DFT results

Q: What does r2SCAN give for the (001) surface plane of Ti₂NbPd₈ intermetallic in C2/m (12.0 Å slab)?
A: The ⟨dNN⟩ is 2.615 angstrom, the film thickness measured between the outermost atomic centers is 11.22 angstrom and the minimum interatomic distance is 2.483 angstrom.

Task: estimate the HSE06 result for the (100) surface of RbAgO2 in Cmcm (9.3 Å film).
Answer: ⟨dNN⟩ 2.172 angstrom, film thickness measured between the outermost atomic centers 7.105 angstrom and minimum interatomic distance 1.980 angstrom

Task: estimate the r2SCAN result for low-cristobalite aluminum phosphate (remark: doubtful).
Answer: ⟨dNN⟩ 1.559 angstrom and minimum interatomic distance 1.522 angstrom

Q: What does r2SCAN give for the (010) surface of Ga2AlPAs2 in Imm2 (4.0 Å film)?
A: The ⟨dNN⟩ is 2.342 angstrom, the film thickness measured between the outermost atomic centers is 3.674 angstrom and the minimum interatomic distance is 2.280 angstrom.

Task: estimate the PBEsol result for the (110) surface of CrRh4 in I4/m (4.2 Å film).
Answer: ⟨dNN⟩ 2.525 angstrom, film thickness measured between the outermost atomic centers 3.045 angstrom and minimum interatomic distance 2.523 angstrom

Q: What does PBEsol give for a film with its surfaces parallel to the (110) planes of GeSi₅W₃ (roughly 9 Å in thickness, outermost Ge sites occupied by Pd)?
A: The ⟨dNN⟩ is 2.535 angstrom, the vertical distance between the top and bottom atoms is 7.505 angstrom and the distance from a substituent to the closest unsubstituted atom of the slab is 2.599 angstrom.

Task: estimate the r2SCAN result for the (001) surface plane of Ca₆Mg₅Al intermetallic in Immm (8.2 Å slab).
Answer: ⟨dNN⟩ 3.300 angstrom, film thickness measured between the outermost atomic centers 5.654 angstrom and minimum interatomic distance 3.273 angstrom

Q: What does PBEsol give for a film with its surfaces parallel to the (101̄1) planes of aluminum diboride (roughly 10 Å in thickness, outermost Al sites occupied by Mn)?
A: The ⟨dNN⟩ is 1.891 angstrom, the vertical distance between the top and bottom atoms is 8.441 angstrom and the distance from a substituent to the closest unsubstituted atom of the slab is 2.196 angstrom.

Q: What does PBEsol give for the (010) surface of CuHgO2 in C2/m (4.5 Å film)?
A: The ⟨dNN⟩ is 1.906 angstrom, the film thickness measured between the outermost atomic centers is 2.822 angstrom and the minimum interatomic distance is 1.866 angstrom.

Q: What does r2SCAN give for the (001) surface plane of Pd₃CuZn intermetallic in Cmcm (6.1 Å slab)?
A: The ⟨dNN⟩ is 2.552 angstrom, the film thickness measured between the outermost atomic centers is 4.086 angstrom and the minimum interatomic distance is 2.513 angstrom.

Task: estimate the PBEsol result for the (11-20) surface of RuCoNi2 in R-3m (5.1 Å film).
Answer: ⟨dNN⟩ 2.365 angstrom, film thickness measured between the outermost atomic centers 3.658 angstrom and minimum interatomic distance 2.309 angstrom

Task: estimate the r2SCAN result for the (101̄0) surface plane of MgLa₃Zn₄ intermetallic in R3̄m (7.3 Å slab).
Answer: ⟨dNN⟩ 2.999 angstrom, film thickness measured between the outermost atomic centers 6.264 angstrom and minimum interatomic distance 2.762 angstrom

Q: What does r2SCAN give for the (100) surface plane of nickel tin antimonide NiSnSb in Pmn2₁ (10.3 Å slab)?
A: The ⟨dNN⟩ is 2.492 angstrom, the film thickness measured between the outermost atomic centers is 8.958 angstrom and the minimum interatomic distance is 2.425 angstrom.

Q: What does r2SCAN give for the (100) surface plane of Pt₅Ni₄ intermetallic in C2/m (8.0 Å slab)?
A: The ⟨dNN⟩ is 2.524 angstrom, the film thickness measured between the outermost atomic centers is 6.529 angstrom and the minimum interatomic distance is 2.436 angstrom.

Q: What does HSE06 give for the (001) surface plane of Bi₂SSe₂ in Pnma (11.2 Å slab)?
A: The ⟨dNN⟩ is 2.657 angstrom, the film thickness measured between the outermost atomic centers is 10.64 angstrom and the minimum interatomic distance is 2.543 angstrom.

Q: What does r2SCAN give for the (010) surface of SnSi3C in Imm2 (7.5 Å film)?
A: The ⟨dNN⟩ is 2.205 angstrom, the film thickness measured between the outermost atomic centers is 6.905 angstrom and the minimum interatomic distance is 1.950 angstrom.

Q: What does r2SCAN give for the (110) surface of Sc4AgZn in P4/mmm (4.6 Å film)?
A: The ⟨dNN⟩ is 2.767 angstrom, the film thickness measured between the outermost atomic centers is 2.283 angstrom and the minimum interatomic distance is 2.755 angstrom.

Q: What does r2SCAN give for the (110) surface plane of iron disilicide in Fm3̄m (3.8 Å slab)?
A: The ⟨dNN⟩ is 2.265 angstrom, the film thickness measured between the outermost atomic centers is 2.065 angstrom and the minimum interatomic distance is 2.265 angstrom.

Task: estimate the r2SCAN result for the (100) surface plane of calcium palladium silver silicide CaPdAgSi₂ in I4̄m2 (8.4 Å slab).
Answer: ⟨dNN⟩ 2.528 angstrom, film thickness measured between the outermost atomic centers 6.647 angstrom and minimum interatomic distance 2.313 angstrom

Task: estimate the PBEsol result for the (110) surface plane of manganese iridium silicide Mn₂IrSi in F4̄3m (4.1 Å slab).
Answer: ⟨dNN⟩ 2.470 angstrom, film thickness measured between the outermost atomic centers 2.932 angstrom and minimum interatomic distance 2.424 angstrom

Q: What does r2SCAN give for the (112̄0) surface plane of strontium ruthenium nickel oxide SrRuNiO₆ in P312 (10.0 Å slab)?
A: The ⟨dNN⟩ is 1.877 angstrom, the film thickness measured between the outermost atomic centers is 10.71 angstrom and the minimum interatomic distance is 1.662 angstrom.

Task: estimate the PBEsol result for a film with its surfaces parallel to the (110) planes of MoMn₂Al intermetallic (roughly 8 Å in thickness, outermost Al sites occupied by Sn).
Answer: ⟨dNN⟩ 2.478 angstrom, vertical distance between the top and bottom atoms 7.302 angstrom and distance from a substituent to the closest unsubstituted atom of the slab 2.648 angstrom

Task: estimate the HSE06 result for the (010) surface of BiVO4 in Pbcn (5.9 Å film).
Answer: ⟨dNN⟩ 1.791 angstrom, film thickness measured between the outermost atomic centers 4.581 angstrom and minimum interatomic distance 1.626 angstrom

Task: estimate the r2SCAN result for the (001) surface plane of LaAgCu intermetallic in C2/m (11.5 Å slab).
Answer: ⟨dNN⟩ 2.703 angstrom, film thickness measured between the outermost atomic centers 10.25 angstrom and minimum interatomic distance 2.469 angstrom